Simulation summary

r2SCAN+rVV10 predicts that an O atom (in C8H10ORu; bonded to C, and to Ru of the surface) of reacted RuCpEt(CO)2 (split into C8H10ORu (on Ru) and CO (on Ru)) on pristine Ru(0001) (coverage 0.99 per nm²) (remark: other products may be lower) has a d(O–C) of 1.22 Å, a bond length between adsorbate O and surface Ru of 2.32 Å and a perpendicular height above the outermost heavy atom of the adsorbate-free substrate of 2.2 Å.

DLPNO-CCSD(T)/CBS//B3LYP-D4 plus ωB97M-V/SMD solvation predicts that Nb(O)(OH)2(ONb(O)(OH)2) + H2O → 2 Nb(O)(OH)3 in water (undissociated molecules at 1 mol/L in pure water, no explicit solvent) (remark: checked against only a few measurements) has a change in Gibbs energy on reaction at 25 °C of 16.7 kJ mol⁻¹.

RPBE//rev-vdW-DF2 predicts that *OOH → *OH + *O over Cu(111) has an intrinsic activation energy of the surface step, from the adsorbed reactant of 0.02 eV.

ωB97X-D3(BJ) gives gaseous (SiCl3)2O⁻ (doublet, anion of: hexachlorodisiloxane) a minimum bond length d_min(Si–Cl) of 2.037 Å, a longest Si-Cl bond of 2.262 Å, a minimum bond length d_min(Si–O) of 1.581 Å and a longest Si-O bond of 1.686 Å.